GGA-PBEsol gives NbIr (space group Pmma) (r2SCAN structure, axes b < c < a) an areal ballistic conductance for transport normal to the (111) plane of 1.01 ×10¹⁵ S/m².
HSE06 hybrid DFT predicts that LaNi$_{4}$Si (space group Cmmm) (r2SCAN structure, axes c < a < b) has an areal ballistic conductance for transport normal to the (001) plane of 0.562 ×10¹⁵ S/m², an areal ballistic conductance for transport normal to the (100) plane of 0.442 ×10¹⁵ S/m², an areal ballistic conductance for transport normal to the (010) plane of 0.600 ×10¹⁵ S/m², an areal ballistic conductance for transport normal to the (110) plane of 0.503 ×10¹⁵ S/m², an areal ballistic conductance for transport normal to the (101) plane of 0.521 ×10¹⁵ S/m² and an areal ballistic conductance for transport normal to the (011) plane of 0.600 ×10¹⁵ S/m².
HSE06 hybrid DFT gives ZrNiSb (space group Pnma) (r2SCAN structure, axes b < a < c) an areal ballistic conductance for transport normal to the (001) plane of 0.270 ×10¹⁵ S/m², an areal ballistic conductance for transport normal to the (100) plane of 0.407 ×10¹⁵ S/m², an areal ballistic conductance for transport normal to the (010) plane of 0.320 ×10¹⁵ S/m², an areal ballistic conductance for transport normal to the (110) plane of 0.330 ×10¹⁵ S/m², an areal ballistic conductance for transport normal to the (101) plane of 0.368 ×10¹⁵ S/m² and an areal ballistic conductance for transport normal to the (011) plane of 0.311 ×10¹⁵ S/m².
r2SCAN + spin-orbit coupling gives Sr$_{2}$Pd (space group Pnma) (r2SCAN structure, axes b < a < c) an areal ballistic conductance for transport normal to the (001) plane of 0.186 ×10¹⁵ S/m², an areal ballistic conductance for transport normal to the (100) plane of 0.169 ×10¹⁵ S/m², an areal ballistic conductance for transport normal to the (010) plane of 0.153 ×10¹⁵ S/m², an areal ballistic conductance for transport normal to the (110) plane of 0.163 ×10¹⁵ S/m², an areal ballistic conductance for transport normal to the (101) plane of 0.179 ×10¹⁵ S/m² and an areal ballistic conductance for transport normal to the (011) plane of 0.166 ×10¹⁵ S/m².